Simulation summary

r2SCAN meta-GGA run on MgCd3O4 in P3m1 finished: K_0 = 109 GPa
MACE-MPA-0 (machine-learned potential) run on orthorhombic Zr2SiGe in Pmmm, no. 47 finished: K_0 = 125 GPa
r2SCAN+D3(BJ) run on monoclinic Hf2ZrTiS2Se6 in Cm, no. 8, -0.75% biaxial strain in the (100) plane finished: E(ε) − E(0) = 1.463 meV atom⁻¹, ⟨σ_∥⟩ (tension positive) = -1.167 GPa
DFT (PBE) run on Cu2GeTe3 in Cc finished: V/N = 29 Å3/atom